Calculated properties

According to EAM (force field), Pd2Ni7 (space group #189) has an elastic constant C44 of 8.91 GPa, a Poisson's ratio (Hill average) of 0.410, a longitudinal speed of sound in a polycrystal of 4.273 km/s, a transverse speed of sound in a polycrystal of 1.671 km/s and an elastic Debye temperature of 244.9 K.
At the PET-OMat-S (machine-learned potential) level, Mn3Ru4Zn (space group R-3m) shows an elastic constant C44 of 77.06 GPa, a Poisson's ratio (Hill average) of 0.302, a longitudinal speed of sound in a polycrystal of 5.609 km/s, a transverse speed of sound in a polycrystal of 2.987 km/s and an elastic Debye temperature of 418.8 K.
At the PET-MAD-S 1.6 (machine-learned potential) level, RuGe2 (space group #140) shows an elastic constant C44 of 68.14 GPa, a highest zone-centre vibration of the computed cell of 263.7 cm⁻¹, a Poisson's ratio (Hill average) of 0.295, a longitudinal speed of sound in a polycrystal of 4.954 km/s, a transverse speed of sound in a polycrystal of 2.674 km/s and an elastic Debye temperature of 356.7 K.
At the PET-OMat-S (machine-learned potential) level, Cu3CS4 (space group #121) shows an elastic constant C44 of 48.42 GPa, a Poisson's ratio (Hill average) of 0.329, a longitudinal speed of sound in a polycrystal of 5.809 km/s, a transverse speed of sound in a polycrystal of 2.935 km/s and an elastic Debye temperature of 392.2 K.
At the SevenNet-l3i5 (machine-learned potential) level, Sn2Al2BaO8 (space group #147) shows an elastic constant C44 of 18.35 GPa, a Poisson's ratio (Hill average) of 0.343, a longitudinal speed of sound in a polycrystal of 4.989 km/s, a transverse speed of sound in a polycrystal of 2.440 km/s and an elastic Debye temperature of 311.1 K.
At the MACE-MPA-0+D3(BJ) (machine-learned potential) level, ordered In0.5Ga0.5S (space group #156) (keeping the InGaSe2 lattice) shows an elastic constant C44 of 2.75 GPa and a Poisson's ratio (Hill average) of 0.213.
At the MACE-MPA-0+D3(BJ) (machine-learned potential) level, MgHgCd2Te4 (space group R3m) shows an elastic constant C44 of 9.68 GPa, a Poisson's ratio (Hill average) of 0.364, a longitudinal speed of sound in a polycrystal of 3.061 km/s, a transverse speed of sound in a polycrystal of 1.415 km/s and an elastic Debye temperature of 145.6 K.
According to CHGNet 0.3.0 (machine-learned potential), W2ZnLa2Sr2O12 (space group #148) has an elastic constant C44 of 37.36 GPa, a Poisson's ratio (Hill average) of 0.313, a longitudinal speed of sound in a polycrystal of 4.398 km/s, a transverse speed of sound in a polycrystal of 2.296 km/s and an elastic Debye temperature of 321.3 K.